At the DFT-HSE06 level, cubic Cu2NiSn in F-43m shows a mass density of 9.26 g/cm³ and an energy relative to competing phases of 46 meV per atom.